Computed values

CoGaF6 (R-3) was studied in SCAN+rVV10 (remark: doubtful: it includes the strain energy of another functional's geometry), where its formation energy equals -2.48 eV/atom.
Within HSE06+D3, YSeI (Pmmn) is found to have a computed smallest direct gap of 3.179 eV.
RbAlIn2I6 (No. 146) was studied in HSE06 hybrid DFT, where its volume equals 45.7 Å³/atom.
ZnInAlS4 (No. 82) was studied in PET-OMAD-S (machine-learned potential), where its bulk modulus equals 42 GPa.